Simulation summary

Task: estimate the r2SCAN+D4 result for SrP$_4$ (space group #14).
Answer: formation energy per atom -0.57 eV per atom

Task: estimate the AM05 result for PdPt5Cu2 (space group I4/mmm) (remark: doubtful: it includes the strain energy of another functional's geometry).
Answer: formation energy per atom -0.06 eV per atom

Task: estimate the r2SCAN meta-GGA result for TiAgAu (space group #107).
Answer: formation energy per atom -0.24 eV per atom

Task: estimate the r2SCAN meta-GGA result for Zn$_2$HgSnS$_4$ (space group #25).
Answer: formation energy per atom -0.45 eV per atom

Q: What does r2SCAN meta-GGA give for Zn$_6$Te$_5$O (space group #157)?
A: The formation energy per atom is -0.64 eV per atom.

Q: What does r2SCAN meta-GGA give for HgZnSSe (space group #8)?
A: The formation energy per atom is -0.54 eV per atom.

Task: estimate the HSE06 hybrid DFT result for Mg$_4$Ag$_3$Ga (space group #123).
Answer: formation energy per atom -0.20 eV per atom

Task: estimate the r2SCAN+SOC result for Ta$_4$Pd$_5$Pt (space group #65).
Answer: formation energy per atom -0.40 eV per atom

Task: estimate the MACE-MPA-0 (machine-learned potential) result for Al$_2$AuCu$_9$ (space group #164).
Answer: formation energy per atom -0.12 eV per atom

Task: estimate the DFT (PBEsol) result for Mg2YPt2 (space group I4/mmm).
Answer: formation energy per atom -0.82 eV per atom

Q: What does HSE06 hybrid DFT give for BeZnSi$_2$P$_4$ (space group #82)?
A: The formation energy per atom is -0.40 eV per atom.

Task: estimate the r2SCAN+D3(BJ) result for SrMg2Sb2O8 (space group R-3).
Answer: formation energy per atom -2.18 eV per atom

Q: What does SOGGA give for CaCu$_4$P$_2$ (space group #166)?
A: The formation energy per atom is -0.45 eV per atom.

Q: What does DFT (PBEsol) give for Ti$_2$Nb$_2$C$_3$ (space group #139)?
A: The formation energy per atom is -0.72 eV per atom.

Task: estimate the r2SCAN meta-GGA result for BeZn$_3$Se$_3$Te (space group #156).
Answer: formation energy per atom -0.72 eV per atom

Q: What does r2SCAN meta-GGA give for InGaNAs (space group #31)?
A: The formation energy per atom is -0.23 eV per atom.